Formula, Space group, Functional, Result
CdSbP, C2, r2SCAN+rVV10, "rms displacement at 298 K (P, a) 0.100 Å; rms displacement at 298 K (P, b) 0.103 Å; rms displacement at 298 K (P, c) 0.096 Å"
monoclinic KH4C2PO6, "P21, No. 4", r2SCAN, "rms displacement at 298 K (O, a) 0.163 Å; rms displacement at 298 K (O, b) 0.146 Å; rms displacement at 298 K (O, c) 0.148 Å"
tetragonal SrAu2F8, "I-4, No. 82", r2SCAN, "rms displacement at 298 K (Sr, c) 0.145 Å; rms displacement at 298 K (Sr, perpendicular to c) 0.128 Å; rms displacement at 298 K (Au, c) 0.125 Å; rms displacement at 298 K (Au, perpendicular to c) 0.128 Å; rms displacement at 298 K (F, c) 0.182 Å; rms displacement at 298 K (F, perpendicular to c) 0.168 Å"
tetragonal CuAlGeS4, "I-4, No. 82", r2SCAN, "rms displacement at 298 K (S, c) 0.098 Å; rms displacement at 298 K (S, perpendicular to c) 0.094 Å"
Ag2HgGeTe3Se, Cm, r2SCAN+rVV10, "rms displacement at 298 K (Ge, c) 0.120 Å; rms displacement at 298 K (Te, c) 0.147 Å"
rhombohedral SrGa3(BO3)4, "R32, No. 155", r2SCAN, "rms displacement at 298 K (Sr, c) 0.084 Å; rms displacement at 298 K (Sr, perpendicular to c) 0.084 Å; rms displacement at 298 K (Ga, c) 0.073 Å; rms displacement at 298 K (Ga, perpendicular to c) 0.067 Å; rms displacement at 298 K (B, c) 0.078 Å; rms displacement at 298 K (B, perpendicular to c) 0.068 Å"
Mg2HgSe3, Cc, r2SCAN+rVV10, "rms displacement at 298 K (Se, a) 0.127 Å; rms displacement at 298 K (Se, b) 0.126 Å; rms displacement at 298 K (Se, c) 0.128 Å"
MgZnSn2As4, I-4, r2SCAN+rVV10, "rms displacement at 298 K (As, c) 0.102 Å; rms displacement at 298 K (As, perpendicular to c) 0.102 Å"
MgBeSe2, Cm, r2SCAN, "rms displacement at 298 K (Mg, a) 0.113 Å; rms displacement at 298 K (Mg, b) 0.112 Å; rms displacement at 298 K (Mg, c) 0.105 Å; rms displacement at 298 K (Be, a) 0.102 Å; rms displacement at 298 K (Be, b) 0.109 Å; rms displacement at 298 K (Be, c) 0.105 Å"
Bi3(TeO6)(BO3), P63, r2SCAN, "rms displacement at 298 K (O, c) 0.106 Å; rms displacement at 298 K (O, perpendicular to c) 0.096 Å"
monoclinic Mg2Si2As3P, "C2, No. 5", r2SCAN, "rms displacement at 298 K (As, a) 0.098 Å; rms displacement at 298 K (As, b) 0.089 Å; rms displacement at 298 K (As, c) 0.089 Å; rms displacement at 298 K (P, a) 0.087 Å; rms displacement at 298 K (P, b) 0.087 Å; rms displacement at 298 K (P, c) 0.089 Å"
monoclinic rubidium lithium molybdate, "Cc, No. 9", r2SCAN, "rms displacement at 298 K (Mo, a) 0.113 Å; rms displacement at 298 K (Mo, b) 0.113 Å; rms displacement at 298 K (Mo, c) 0.105 Å; rms displacement at 298 K (O, a) 0.153 Å; rms displacement at 298 K (O, b) 0.167 Å; rms displacement at 298 K (O, c) 0.157 Å"
orthorhombic CuGe2P3, "Imm2, No. 44", r2SCAN, "rms displacement at 298 K (P, a) 0.082 Å; rms displacement at 298 K (P, b) 0.078 Å; rms displacement at 298 K (P, c) 0.080 Å"
trigonal sodium fluorotitanate, "P321, No. 150", r2SCAN, "rms displacement at 298 K (Na, c) 0.137 Å; rms displacement at 298 K (Na, perpendicular to c) 0.134 Å; rms displacement at 298 K (Ti, c) 0.124 Å; rms displacement at 298 K (Ti, perpendicular to c) 0.112 Å; rms displacement at 298 K (F, c) 0.157 Å; rms displacement at 298 K (F, perpendicular to c) 0.149 Å"
NaCu(SO4)F, C2/c, r2SCAN, "rms displacement at 298 K (S, a) 0.098 Å; rms displacement at 298 K (S, b) 0.082 Å; rms displacement at 298 K (S, c) 0.090 Å; rms displacement at 298 K (O, a) 0.120 Å; rms displacement at 298 K (O, b) 0.107 Å; rms displacement at 298 K (O, c) 0.124 Å"
Mg4MnTe4Se, I-4, r2SCAN+rVV10, "rms displacement at 298 K (Se, c) 0.124 Å; rms displacement at 298 K (Se, perpendicular to c) 0.122 Å"